According to DFT-HSE06, Ba2PbWO6 (space group P21/c) has a calculated band gap of 2.96 eV.

According to DFT-PBE, cubic LiSe₂Sm (space group No. 227) (remark: 4f levels left out) has a calculated band gap of 1.44 eV.

According to DFT-HSE06, monoclinic Cl₅FTb₂ (space group No. 6) (remark: 4f levels left out) has a calculated band gap of 5.27 eV.

At the DFT-HSE06 level, trigonal CdCrKO₃ (space group No. 156) shows a calculated band gap of 3.21 eV.